dolomite-type SrMgC₂O₆ | r2SCAN | cell volume per atom 11.5 Å³ per atom
AgGa₃As₂Te₂ (P-4m2) | PET-OMAD-S (machine-learned potential) | bulk elastic modulus 54 GPa
La₂Zr₂O₇ (lanthanum zirconium oxide) (C2/m) | evGW0@r2SCAN | computed minimum direct energy gap 5.944 eV
calcium bismuth niobium oxide Ca₂BiNbO₆ (C2/m) | PBEsol | v_t (polycrystal) 3.087 km/s | Debye temperature from elastic wave velocities 429.8 K
barium chromium nickel arsenide BaCrNiAs₂ (I-4m2), (100) biaxial strain, ε_∥ = +3.6%, ε_⊥ = 0 | PET-OMat-S (machine-learned potential) | minimum optical phonon frequency ω_min at the Γ point (imaginary modes negative) 64.52 cm⁻¹
VPt₃ intermetallic (Pm-3m), -1.5% [001] uniaxial strain | r2SCAN+rVV10 (remark: doubtful) | avg. Fermi velocity v_F 2.925 10⁵ m/s
Mg₆S₃OSe₂ (P1) | PBEsol | formation energy -1.50 eV per atom
ordered Zr₀.₂₅Ti₀.₇₅F₂ (R3m) | PET-MAD-S 1.6+D3(BJ) (machine-learned potential) | Voigt–Reuss–Hill shear modulus 26.56 GPa | VRH Young's modulus 67.60 GPa | C11 224.8 GPa | C12 50.88 GPa | C13 4.05 GPa | C33 38.91 GPa
ordered Pd₂Ge₀.₅Si₀.₅ (P4/mmm) | MS0 | cell volume per atom 15.6 Å³ per atom
K₃Ta₂PO₉ (P-3m1) | optB88-vdW | computed band gap E_g 2.44 eV
Ga2STe2 (Imm2) | PBEsol+SOC | computed band gap E_g 1.26 eV
Pd₂AuInSn intermetallic (P3m1) | SCAN | DOS within ~0.2 eV of E_F 0.393 states/eV per atom
Ba2Cu2In (Immm) | rev-vdW-DF2 | cell volume per atom 28.7 Å³ per atom
WAg₂Cu intermetallic (Pmmm) | r2SCAN | crystallographic density D_x 12.45 g/cm^3 | avg. NN distance r_NN 2.648 angstrom | cell parameter a 2.648 angstrom | b lattice parameter 4.186 angstrom | unit cell dimension c 5.574 angstrom | mean distance d_avg of the 12 nearest atoms from the Ag site 2.800 angstrom
ordered Ag₂HgSiTe₂.₅Se₁.₅ (P1) | r2SCAN | v_t (polycrystal) 1.276 km/s | Debye temperature from elastic wave velocities 138.3 K
Pb₃S₂Se (Cmcm) | PBEsol | Voigt–Reuss–Hill shear modulus 30.90 GPa | VRH Young's modulus 78.58 GPa | Poisson's ratio (Hill) 0.271 | v_L (polycrystal) 3.524 km/s | v_t (polycrystal) 1.974 km/s